crystal; symmetry; theory; remark; highest Γ-point phonon frequency [cm-1]
ZrMnGe; I4/mmm, tetragonal; MACE-MPA-0 (machine-learned potential); without LO-TO splitting; 250
Ta5W2; R-3m; GGA-PBEsol; without LO-TO splitting; 187